| compound | symmetry | method | average net Bader charge per Sr atom [e] | average net Bader charge per Pt atom [e] | average net Bader charge per Si atom [e] | average net Bader charge per B atom [e] |
|---|---|---|---|---|---|---|
| Sr2Pt6SiB | R-3m | r²SCAN | 1.43 | -0.68 | 1.02 | 0.21 |